Computed values

Compound & Case & Method & Remark & ω$_{harm}$ [cm⁻¹] \\
\hline
amorphous SiO$_2$ with 4.1 OH/nm² & band of the Si-O stretch of OH bonded to Si (mixed with the bend of OH bonded to Si; motion of the slab's own bonds; the higher in wavenumber of 2 such; one mode per cell) at the reacting site before the step O-SiHCl2* + H2O → O-SiHCl(OH)* + HCl (earlier: SiHCl3 binds at O-H and loses Cl as HCl), computational cell 1.5 nm² in area & DFT-PBEsol & such values missed their lab check in r2SCAN+rVV10; one small patch, and a learned potential made the glass & 1062 \\